Calculated properties

According to PBE0-D3(BJ)//ωB97X-D3(BJ), the gas-phase ion-pair formation e⁻ + RhCp(vtms) → RhCp⁻ + SiMe3(vinyl)⁺ + e⁻ (vtms: vinyltrimethylsilane) (remark: not checked against measurements) has a thermochemical threshold at 0 K of 10.57 eV.